{"compound": "clean strained-Ge (001) surface (2×1, −3.0% in-plane strain)", "system": "reaction Ge2H6(g) → GeH3* + GeH3* (dissociative adsorption; the two halves go to facing atoms of two dimer rows) at whichever two nearby dimer atoms give the lowest path (bare Ge and bare Ge), 2.41 nm² supercell", "method": "r2SCAN+rVV10", "Ge-Ge distance at the transition state (a bond that the reaction forms, shorter of two) [Å]": 2.72, "Ge-Ge distance at the transition state (a bond that the reaction forms, longer of two) [Å]": 2.92, "d(Ge–Ge) at the TS (bond cleaved) [Å]": 2.69, "minimum possible magnitude of the imaginary frequency at the saddle point [cm⁻¹]": 116}
{"compound": "Si(110) surface with its remaining dangling bonds terminated by H", "system": "reaction GeH4(g) → GeH3* + H* (dissociative adsorption) at two bonded surface atoms (bare Ge and bare Ge), 1.25 nm² supercell", "method": "r2SCAN+rVV10", "d(Ge–Ge) at the TS (bond formed) [Å]": 2.95, "transition-state interatomic distance of the H–Ge bond made in the reaction [Å]": 1.64, "R(Ge-H) in the transition-state geometry, bond broken [Å]": 1.91, "minimum possible magnitude of the imaginary frequency at the saddle point [cm⁻¹]": 378}